Calculated properties

Q: What does PBEsol on HSE06 geometries give for a N vacancy defect next to Fe at the Ga position (VN–FeGa) in GaN (charge +1, spin 5/2, about Cs symmetry, nucleus: Ga with 3 N at 1.93 to 1.94 Å, 3.21 Å from the atom with the most spin, mean of 2 alike)?
A: The quadrupole coupling eQVzz/h of ⁶⁹Ga is 48.0 MHz and the net spin on the atom (in its Voronoi cell) is 0.054 electrons.

Q: What does DD-PBE0 on HSE06 geometries give for a Ga vacancy defect next to N at the O position (VGa–NO) in monoclinic Ga2O3 (charge -1, spin 1/2, on the Ga site with 4 O at a mean 1.84 Å and the O site with 3 Ga at a mean 1.87 Å, about C1 symmetry, nucleus: Ga with 6 O at 1.93 to 2.05 Å, 2.9 Å from the atom with the most spin) (remark: this charge is never the stable one)?
A: The quadrupole coupling eQVzz/h of ⁶⁹Ga is -7.29 MHz and the net spin on the atom (in its Voronoi cell) is 0.004 electrons.